At the r2SCAN+rVV10 level, a Cu (110)/RbTmO$_2$ (10$\bar{1}$4) stack, lattice match 2 (remark: this method failed a lab check: work of separation) shows a work of separation W$_{sep}$ of 1.25 J m⁻².

At the r2SCAN+rVV10 level, a trigonal Si$_3$N$_4$ (10$\bar{1}$0)/AgLaOS (001) stack shows a work of separation W$_{sep}$ of 1.58 J m⁻², a shortest interatomic distance across the interface of 2.14 Å and an interface dipole barrier of 0.211 eV.

According to r2SCAN+rVV10, a Co$_2$MnSi (111)/PtSn$_2$ (111) stack has a work of separation W$_{sep}$ of 2.86 J m⁻², a shortest interatomic distance across the interface of 2.49 Å and a Φ(film) − Φ(substrate) of -0.377 eV.

According to r2SCAN+rVV10, a Li$_3$P (0001)/cubic ZnS (110) stack has a work of separation W$_{sep}$ of 0.663 J m⁻², a shortest interatomic distance across the interface of 2.24 Å and an interface dipole barrier of -1.89 eV.